Simulation summary

We ran r²SCAN on PbVGe2 (P4/mmm) (remark: doubtful: it includes the strain energy of another functional's geometry) and found that its ΔE_f is 0.49 eV/atom.

We ran PET-OMat-S (machine-learned potential) on Pd3As (I-4) and found that its ΔE_f is -0.36 eV/atom.

We ran PBE+D3(BJ) on Au2AgGe (P-6m2) and found that its ΔE_f is 0.16 eV/atom.

We ran r²SCAN on antiperovskite SnCa3O and found that its ΔE_f is -1.82 eV/atom.

When Co2MoHfSi2 (Pmn21) is calculated with r2SCAN+rVV10, the ΔE_f is -0.66 eV/atom.

We ran r²SCAN on Ti3NbO8 (P2/m) and found that its ΔE_f is -3.23 eV/atom.

We ran DFT-LDA on GeSiC2 (P-3m1) (remark: doubtful: it includes the strain energy of another functional's geometry) and found that its ΔE_f is 0.56 eV/atom.

We ran r²SCAN on Hf3SiO8 (Cmmm) (remark: doubtful: it includes the strain energy of another functional's geometry) and found that its ΔE_f is -3.54 eV/atom.

When Hg2ZnS2Se (Cm) is calculated with PET-MAD-S 1.6 (machine-learned potential), the ΔE_f is -0.47 eV/atom.

We ran GGA-PBEsol on Ge2Au2Te5 (P3m1) (P3m1 order with 14% unlike pairs) and found that its ΔE_f is -0.08 eV/atom.

When WMoSe2Te2 (P-6m2) is calculated with PBE+D3(BJ), the ΔE_f is -0.40 eV/atom.

When SnZnAu2S4 (I-42m) is calculated with GGA-PBEsol, the ΔE_f is -0.24 eV/atom.

When GaB3P4 (P-43m) is calculated with GGA-PBEsol, the ΔE_f is -0.22 eV/atom.

When GeBiSbTe4 (I-4m2) is calculated with PW91 (remark: doubtful: it includes the strain energy of another functional's geometry), the ΔE_f is -0.03 eV/atom.

We ran GGA-PBEsol on Ni2GeSi (Pmn21) and found that its ΔE_f is -0.48 eV/atom.

We ran GGA-PBEsol on NiTiGe2Si2 (C2) and found that its ΔE_f is -0.19 eV/atom.

When Mn5B3O9F (Cm) is calculated with PBE+U, the ΔE_f is -2.47 eV/atom.

When Cu2PdCo3 (P3m1) is calculated with revPBE, the ΔE_f is 0.11 eV/atom.

We ran DFT-LDA on AgAuHgSiTe4 (I-4) and found that its ΔE_f is -0.03 eV/atom.

We ran GGA-PBEsol on NiPd2Mo2Si4 (P3m1) and found that its ΔE_f is -0.09 eV/atom.

We ran r²SCAN on WRuO5 (P4/nmm) (remark: doubtful: it includes the strain energy of another functional's geometry) and found that its ΔE_f is -1.50 eV/atom.

We ran revTPSS on RhAl3 (Pm-3m) and found that its ΔE_f is -0.49 eV/atom.

When MoHfO5 (C2/m) (Cm-type order, 86% pairs of dissimilar atoms) is calculated with WC (remark: doubtful: it includes the strain energy of another functional's geometry), the ΔE_f is -2.66 eV/atom.

When W6CoPt (P4/mmm) is calculated with GGA-PBEsol, the ΔE_f is 0.12 eV/atom.

When ZrSnSr2O6 (P4/mmm) is calculated with GGA-PBE, the ΔE_f is -2.71 eV/atom.

We ran GGA-PBEsol on C15 Ir2Zr and found that its ΔE_f is -0.69 eV/atom.

When HfSc2GeO7 (Cmc21) is calculated with SevenNet-l3i5+D3(BJ) (machine-learned potential), the ΔE_f is -2.90 eV/atom.

When InAuS2 (P3m1) is calculated with GGA-PBEsol, the ΔE_f is -0.23 eV/atom.

When AgCo (Cmmm) is calculated with GGA-PBE, the ΔE_f is 0.50 eV/atom.

When ZrHf2Y (P-6m2) is calculated with GGA-PBEsol, the ΔE_f is 0.08 eV/atom.

We ran PBE+U on FeMnCsF6 (Imma) and found that its ΔE_f is -2.92 eV/atom.

When Ni6Fe2GdSi3 (C2/c) is calculated with PBE+U, the ΔE_f is -0.50 eV/atom.